{"compound": "monoclinic Ru2SbAsS2", "space_group": "#4", "method": "HSE06", "enthalpy of mixing ΔH_mix from the P21 end members RuAsS and RuSbS [meV per atom]": 11.32}